Computed values

InGaZnO4 in a low-density amorphous state at 5.24 g/cm³, In atom (neighbours O at 2.06, 2.12, 2.12, 2.13 and 2.21 Å; H at 2.14 Å; nearest metal Zn at 3.03 Å; 2.14 Å from the defect) at an O vacancy holding two H (charge +1; as two H on metals; the missing O was bonded to 2 In and 2 Zn; nearest metals In at 2.0 Å, In at 2.2 Å, Zn at 2.2 Å, Zn at 2.3 Å and Ga at 3.4 Å) | DFT-r2SCAN (remark: a learned potential made the glass; this method's Ga and In couplings were 30 to 70% too small in two measured radicals; the isotropic part lacks core polarization; this form is never the stable one in HSE06) | ¹¹⁵In hyperfine tensor average (Axx + Ayy + Azz)/3 -42.6 MHz | ¹¹⁵In hyperfine coupling tensor principal component (smallest in magnitude) -41.4 MHz | ¹¹⁵In A-tensor principal value (middle by absolute value) -43.0 MHz | ¹¹⁵In hyperfine interaction along the principal axis of strongest coupling -43.4 MHz